{"formula": "monoclinic O2Zr", "case": "tungsten-on-zirconium substitution, charge 0, spin 1, about C1 symmetry, nucleus: Zr with 7 O at 2.06 to 2.26 Å, 3.45 Å from the atom with the most spin", "xc": "HSE06", "remark": "hardly checked against measurements for such a metal; the isotropic part is numerically unsure by about 3 MHz; the isotropic part lacks core polarization", "smallest-magnitude principal value of the ⁹¹Zr hyperfine tensor [MHz]": -4.62, "zirconium-91 principal hyperfine coupling (intermediate in magnitude) [MHz]": -5.22, "largest-magnitude principal value of the ⁹¹Zr hyperfine tensor [MHz]": -6.00}
{"formula": "clean MgO(100) surface", "case": "Al atom (in C2H6Al; bonded to 2 C, and to 2 O and 2 Mg of the surface) of the adsorbed product of the step AlMe3 → AlMe2* + Me*, coverage 0.71 per nm²", "xc": "r2SCAN ΔSCF on r2SCAN+rVV10 geometries", "remark": "its lab check passed, but had no case like this; its calibration, in a metal, may not carry over; the product may have lower forms", "binding energy Eb of the aluminum 2p3/2 level with respect to the vacuum level of the surface without adsorbates (calibrated to one measured line) [eV]": 77.40}
{"formula": "chlorine-terminated Ge(110) surface", "case": "reaction GeCl2(g) + Cl* → GeCl3* (insertion in a surface bond) at a surface Ge atom, 1.36 nm² cell", "xc": "r2SCAN+rVV10", "remark": "not checked against measurements; includes the strain of a crowded layer", "E_ads of the unreacted molecule (negative = bound) [eV]": -0.46, "energy of reaction, from isolated reactants to product [eV]": 0.52}
{"formula": "(101) face of alpha-cristobalite SiO2 with 2.4 O-bound trimethylsilyl groups and 2.4 OH groups per square nanometre", "case": "C atom (in a molecule with no bond to the surface; bonded to 3 H and N; one of 6 alike) of intact adsorbed SiH(NMe2)3, coverage 0.61 per nm²", "xc": "r2SCAN ΔSCF on r2SCAN+rVV10 geometries", "remark": "its lab check passed, but had no case like this; one of several forms of this termination", "binding energy Eb of the carbon 1s level with respect to the vacuum level of the surface without adsorbates (calibrated to one measured line) [eV]": 290.33}
{"formula": "a 6-atom Pd cluster on Ir(111)", "case": "lowest flat-lying form", "xc": "r2SCAN+rVV10", "shortest Pd-Pd distance in the cluster [Å]": 2.74, "shortest interatomic distance to Ir in the surface [Å]": 2.63, "Σq_Bader over the cluster atoms [e]": -0.09, "μ_spin(cluster), Hirshfeld [μ_B]": 0.0, "cluster–substrate binding energy excluding the relaxation of the detached cluster (positive = bound) [eV]": 16.21}
{"formula": "amorphous LaAlO3", "case": "one Ar atom, at one cell's lowest site, centred 2.21 Å from the nearest atom of the undisturbed glass, closest contact Ar to O 2.76 Å, at rest", "xc": "r2SCAN+rVV10", "remark": "a learned potential made the glass; bonds of the glass change", "highest harmonic normal-mode frequency of the gas species with the glass network fixed [cm^-1]": 190, "rigid-host harmonic frequency ω of guest mode 2 (in descending order of frequency) [cm^-1]": 170, "3rd highest harmonic frequency from the guest-only partial Hessian [cm^-1]": 160}
{"formula": "amorphous In-Zn oxide (In:Zn = 2:1)", "case": "O atom (bonded to 4 In at 2.13 to 2.41 Å) (the lower in coupling of 2 such), defect-free, quenched sample 7", "xc": "r2SCAN with semicore states", "remark": "such values missed their lab check; a learned potential made the glass", "nuclear quadrupole coupling constant C_Q of ¹⁷O [MHz]": 1.14}
{"formula": "non-crystalline InGaZnO4 formed by cooling at 3 kelvin per picosecond", "case": "Zn atom (bonded to 4 O and 1 H; to 4 O without the defect; 1.73 Å from the defect) at an O vacancy holding one H (charge -1; as H on metal; the missing O was bonded to 1 In, 1 Ga and 1 Zn; nearest metals Zn at 1.7 Å, In at 2.0 Å, Ga at 2.6 Å, Ga at 3.4 Å and Ga at 3.6 Å)", "xc": "LAK on r2SCAN geometries", "remark": "such values missed their lab check; a learned potential made the glass; metals trap two of the electrons, and in HSE06 such forms are almost never as stable as charge +1", "C_Q (e²qQ/h) of ⁶⁷Zn [MHz]": 19.1}
{"formula": "GaN", "sg": "P63mc", "case": "ordered alloy with Sc substituting for 1 of 6 Ga atoms, wurtzite structure, neutral Ga5ScN6 cell of symmetry P31m, in shear on (10-10) along [-12-10], other stresses relaxed", "xc": "r²SCAN", "relative volume change at 21% shear strain [%]": -1.8, "relative volume change at 24.5% shear strain [%]": -2.6, "relative volume change at 26.3% shear strain [%]": -3.0, "relative volume change at 28% shear strain [%]": -3.5, "relative volume change at 29.8% shear strain [%]": -4.1, "relative volume change at 31.5% shear strain [%]": -4.7}
{"formula": "HfO2", "sg": "P42/nmc", "case": "interstitial K", "xc": "r²SCAN", "remark": "this charge state isn't settled", "distance between K and its nearest neighbor O in the +1 charge state [Å]": 2.32, "distance between K and its nearest neighbor O in the 0 charge state [Å]": 2.33, "distance between K and its nearest neighbor O in the -1 charge state [Å]": 2.40, "distance between K and its nearest neighbor O in the -2 charge state [Å]": 2.37}
{"formula": "amorphous indium gallium zinc oxide with an atomic ratio of In:Ga:Zn = 2:1:1", "case": "H atom (neighbours Ga at 1.73 Å (which has 3 O), In at 1.91 Å (3 O); nearest O at 2.58 and 2.66 Å) at an O vacancy holding one H (charge 0; as H on metal; the missing O was bonded to 2 In and 1 Ga; nearest metals In at 1.7 Å, Ga at 2.0 Å, In at 2.2 Å, Zn at 3.8 Å and In at 3.9 Å)", "xc": "r²SCAN", "remark": "not checked against measurements; a learned potential made the glass; it may ionize in a larger cell; this form is never the stable one in HSE06", "one-third of the trace of the ¹H hyperfine tensor [MHz]": 227, "¹H hyperfine coupling tensor principal component (smallest in magnitude) [MHz]": 222, "¹H A-tensor principal value (middle by absolute value) [MHz]": 226, "principal hyperfine parameter Aii of ¹H (largest in magnitude) [MHz]": 235}
{"formula": "amorphous indium-zinc oxide (1:1 In:Zn)", "case": "O atom (neighbours Zn at 1.86 Å (which has 4 O), Zn at 2.00 Å (4 O), Zn at 2.02 Å (5 O), In at 2.09 Å (5 O)), defect-free, quenched sample 6, 1 eV broadening, energy scale calibrated to ZnO's measured peak", "xc": "r2SCAN with half a core hole", "remark": "such values missed their lab check; a learned potential made the glass", "O K-edge absorption threshold (taken at a cross-section of 0.25 Mb) [eV]": 531.22, "intensity-weighted mean energy of the O K-edge absorption (528–548 eV) [eV]": 539.08, "O K-edge XANES peak energy (peak 1 of 2) [eV]": 535.6, "energy position of oxygen K-edge XANES peak 2 of 2 [eV]": 540.1}
{"formula": "clean (1-102) facet of α-phase Al2O3", "case": "ordered monolayer of the sulfonic acid C10H5F17O3S (R-SO3H → RSO3* + H*, R = 1H,1H,2H,2H-perfluorodecyl, H* on a surface anion)", "xc": "optB88-vdW on rev-vdW-DF2 geometries", "remark": "this kind of calculation missed its lab check", "surface coverage that minimizes the energy per molecule (out of 2.05, 2.74 and 3.08) [molecules/nm²]": 2.74}
{"formula": "amorphous indium-gallium oxide (1:1 In:Ga)", "case": "O atom (bonded to 2 In and 1 Ga at 1.81 to 2.18 Å), defect-free, quenched sample 7", "xc": "r2SCAN with semicore states", "remark": "such values missed their lab check; a learned potential made the glass", "nuclear quadrupole coupling constant C_Q of ¹⁷O [MHz]": 6.63}
{"formula": "tetragonal rutile O2Sn", "case": "copper-on-tin substitution, charge -1, 2 unpaired electrons", "xc": "PBEsol", "interatomic separation r(Cu-O) for the 6 O atoms closest to Cu [Å]": 2.03, "radial force constant kr between Cu and each of its 6 nearest O neighbours [eV/Å²]": 2.7}
{"formula": "cubic AlLi", "sg": "Fd-3m", "case": "carbon at an interstitial site neighboring a lithium monovacancy", "xc": "LAK + defect scattering theory", "remark": "not checked against measurements; only metastable, as the same atoms are lower as a pair; another form has nearly the same energy", "Δρ0/c in the dilute limit [μΩ cm per at.%]": 297}
{"formula": "4H-CSi", "sg": "P63mc", "case": "vanadium-on-silicon substitution neighboring a silicon monovacancy, 4H polytype, charge -1, spin 1, on the hexagonal site of Si and the quasi-cubic site of Si, about Cs symmetry, nucleus: C with 3 Si at 1.84 Å, with the most spin", "xc": "DD-PBE0 on HSE06 geometries", "A_iso(¹³C) [MHz]": 61.0, "axial component b of the carbon-13 hyperfine tensor (A∥ = a + 2b) [MHz]": 25.5, "N↑ − N↓ in the atom's Voronoi cell [electrons]": 0.580}
{"formula": "the aqueous cleavage of the Ge-Si bond of GeH2(SiH3)-SiH3 (a cluster model of SiGe) by OH⁻", "case": "6 further explicit waters, etchant at 1 mol/L, direct path with no adduct", "xc": "r2SCAN-D4/SMD//B3LYP-D4", "remark": "this method missed its lab check; the change with temperature is unreliable; ωB97M-V's barriers for Ge and SiGe are far above those from measured etch rates", "common logarithm of the transition-state theory (TST) rate per bond per second in 1 molar etchant at 80 °C": -7.2}
{"formula": "α-AlF3(01-12) with one added AlF3 unit", "case": "ligand transfer F* + Al(NMe2)3 → NMe2* + AlF(NMe2)2, which hands NMe2 to the added Al atom (originally bonded to 5 F), 1.92 nm² cell", "xc": "HSE06-D3(BJ)//r2SCAN+rVV10", "remark": "not checked against measurements", "ΔE_min of the bound states found relative to the separated reactants [eV]": -2.91}
{"formula": "AlN", "case": "cadmium-on-aluminum substitution, charge 0, spin 1/2, about C3v symmetry, nucleus: Cd with 4 N at 2.12 to 2.26 Å, part of the defect, 2.26 Å from the atom with the most spin", "xc": "HSE06", "remark": "the isotropic part lacks core polarization", "¹¹¹Cd principal hyperfine coupling of smallest magnitude [MHz]": 317, "second-largest-magnitude principal value of the ¹¹¹Cd hyperfine tensor [MHz]": 488, "largest-magnitude principal value of the ¹¹¹Cd hyperfine tensor [MHz]": 488}
{"formula": "cubic zinc-blende ZnO with 4.17% of the cations substituted by Na and 4.17% by B", "case": "stress-free, one quasi-random Zn44Na2B2O48 cell", "xc": "r2SCAN+rVV10", "average AIM (Bader) charge of Zn [e]": 1.28, "average AIM (Bader) charge of B [e]": 2.42, "average AIM (Bader) charge of Na [e]": 0.85, "average AIM (Bader) charge of O [e]": -1.31}
{"formula": "amorphous indium gallium zinc oxide with an atomic ratio of In:Ga:Zn = 1:3:6", "case": "O atom (bonded to 4 Zn at 1.97 to 2.07 Å), defect-free, quenched sample 5", "xc": "LAK on r2SCAN geometries", "remark": "such values missed their lab check; a learned potential made the glass", "nuclear quadrupole coupling constant C_Q of ¹⁷O [MHz]": -2.90}
{"formula": "c-In2O3", "case": "gold-on-indium substitution, charge +1, spin 1/2, on the In site with 6 O at a mean 2.18 Å, about Ci symmetry, nucleus: In with 6 O at 2.13 to 2.23 Å, 3.87 Å from the atom with the most spin, mean of 2 alike", "xc": "DD-PBE0 on HSE06 geometries", "remark": "this charge is never the stable one; the sign means little, as η is near 1", "NQCC of ¹¹⁵In [MHz]": -108}
{"formula": "the gas-phase dissociative electron attachment e⁻ + MnCp(C2Me2)(CO) → Mn(C2Me2)(CO)⁻ + Cp", "case": "C2Me2: 2-butyne", "xc": "ωB97M-V//ωB97X-D3(BJ)", "remark": "not checked against measurements; a ground state's spin is unsure; spin-contaminated", "thermochemical onset at 0 K [eV]": 2.32}
{"formula": "clean Cu(110) + 11.2 Cl/nm²", "case": "recoil ejection of Cu from the surface, kick along the outward normal to the Cu atom, which has 3 Cu-Cu and 3 Cu-Cl bonds to the surface and lies 0.84 Å below the highest atom, 0.72 nm² cell at 0 K, one trajectory after a recoil of 4.862 eV, the departing fragment being the kicked atoms with any ligands that hung on them, less any that have broken away", "xc": "r2SCAN molecular dynamics", "rise of the leaving fragment at t = 14.69 fs [Å]": 0.56, "rise of the leaving fragment at t = 27.08 fs [Å]": 1.00, "rise of the leaving fragment at t = 43.12 fs [Å]": 1.54, "rise of the leaving fragment at t = 61.64 fs [Å]": 2.06, "rise of the leaving fragment at t = 80.74 fs [Å]": 2.50, "rise of the leaving fragment at t = 116.18 fs [Å]": 3.01}
{"formula": "MgAl2O4 spinel", "sg": "Fd-3m", "case": "Zn on Al's site, with the pure elements as reservoirs", "xc": "HSE06", "remark": "a lower state may be missing; not checked against measurements", "formation energy ΔEf with the Fermi level at the center of the bandgap [eV]": 4.64, "stable charge state q at midgap EF [e]": -1, "ΔEf(q = +1) with the Fermi energy at the VBM [eV]": 6.09, "ΔEf(q = 0) with the Fermi energy at the VBM [eV]": 6.83, "ΔEf(q = -1) with the Fermi energy at the VBM [eV]": 8.23}
{"formula": "amorphous In-Zn oxide (In:Zn = 5:1)", "case": "O atom (bonded to 3 In; 3.52 Å from the defect) at an O vacancy holding two H (charge +2; as one H on metal and a hydroxyl; the missing O was bonded to 3 In; nearest metals In at 2.0 Å, In at 2.1 Å, In at 2.3 Å, Zn at 3.4 Å and In at 3.6 Å)", "xc": "r²SCAN", "remark": "not checked against measurements; a learned potential made the glass; without the cell's charged background, about 0.2 eV higher per unit of positive charge; with the core hole its sign may differ", "O 1s XPS binding energy shift (initial-state approximation) referenced to the mean of all O sites in the defect-free film [eV]": 0.09, "initial-state O 1s core-level binding energy shift relative to the same atom in the defect-free structure [eV]": 0.14}
{"formula": "oxygen vacancy near the a-La2O3/a-SiO2 interface", "case": "1.2 Å into the amorphous SiO2 from interface 1, total charge 0, reaction: Si-Si + HF → Si-F + H-Si", "xc": "RPBE + transition-state theory with a kT/h prefactor", "remark": "one path at one site in one model; may include a change elsewhere in the stack; the products have a lower arrangement; not checked against measurements", "log10 of the backward rate constant in s⁻¹, including ZPE correction, at 125 °C": -12.7, "log10 of the backward rate constant in s⁻¹, including ZPE correction, at 400 °C": -2.0}
{"formula": "amorphous gallium-zinc oxide (5:1 Ga:Zn)", "case": "O atom (bonded to 3 Ga; 3.81 Å from the defect) at interstitial H (charge -1; as a hydroxyl; nearest metals Ga at 2.4 Å, Ga at 2.5 Å, Ga at 2.6 Å, Ga at 3.1 Å and Ga at 3.2 Å)", "xc": "LAK on r2SCAN geometries", "remark": "such values missed their lab check; a learned potential made the glass; metals trap two of the electrons; includes a lasting rearrangement of the glass", "nuclear quadrupole coupling constant C_Q of ¹⁷O [MHz]": 5.87}
{"formula": "single C atom adsorbed on Nb(110)", "xc": "r2SCAN+rVV10", "remark": "this method missed its lab check on barriers; the adatom is metastable, as it's lower once it enters or rearranges the surface; it may sink or react before it hops", "hopping barrier along the easiest diffusion direction [eV]": 1.748}
{"formula": "isolated ZnO(10-10) slab of 6 cation planes built from the P6_3mc wurtzite phase", "case": "2×1 cell, bare, doped with 1 Ga for Zn and 1 N for O per 34 Å² cell, dopants in the outermost cation layer", "xc": "PBEsol on r2SCAN+rVV10 geometries", "remark": "not checked against measurements", "solution energy (taking up β-Ga2O3 and NH3 and giving off wurtzite ZnO and H2O) [eV per Ga]": 0.526, "E_vac offset change vs. undoped film (dopant-side face − far face) [eV]": -0.30}
{"formula": "RuO(CH2CHCHCH2)* → Ru(CH2CHCHCH2)* + O* on Ru(10-15) precovered with 8.9 O/nm²", "case": "1.35 nm² cell", "xc": "rev-vdW-DF2", "remark": "the layer rearranges into a higher form than its reference, and a lower one may exist; the search may have missed a lower arrangement of the layer", "Ru-O bond length in the transition state (breaking bond) [Å]": 2.31, "magnitude of the TS imaginary frequency with the slab atoms held fixed [cm^-1]": 158, "q_Bader(ads) at the TS [e]": -0.49, "E_ZPE(TS) − E_ZPE(IS) [eV]": -0.04}